B3LYP-D4/C-PCM predicts that the second transition state in the aqueous cleavage of the Si-Ge bond of SiH(OH)2-GeH3 (a cluster model of SiGe) by F⁻ with NH4⁺ (3 further explicit waters, etchant at 1 mol/L, its parts already together, associative path; at this point: Si-Ge breaks) has a Si-Ge bond distance (bond to the leaving group) of 3.049 Å and a magnitude of the imaginary frequency ν‡ of 99 cm-1. B3LYP-D4/C-PCM predicts that the first transition state in the aqueous cleavage of the Si-Ge bond of SiH-Ge at a corner of a ten-atom cage cut from silicon and capped with H, as on a (111) face, with Si elsewhere (a cluster model of SiGe) by F⁻ (3 further explicit waters, etchant at 1 mol/L, associative path; at this point: Si-F forms) has a Si-Ge bond distance (bond to the leaving group) of 2.475 Å, a magnitude of the imaginary frequency ν‡ of 97 cm-1, a silicon–fluorine separation along the forming bond of 2.221 Å and an angle between the incoming and leaving groups at the reaction center of 175 °. B3LYP-D4/C-PCM predicts that the first transition state in the aqueous oxidation of the Si-Ge bond of SiH(GeH3)2-GeH3 (a cluster model of SiGe) by H2O2 with HF (3 further explicit waters, etchant at 1 mol/L, its parts already together, multistep oxidation; at this point: Si-O forms and 2 H transfers) has a Si-Ge bond distance (bond to the leaving group) of 2.414 Å, a magnitude of the imaginary frequency ν‡ of 51 cm-1, a silicon–oxygen separation along the forming bond of 1.858 Å and an angle between the incoming and leaving groups at the reaction center of 84 °.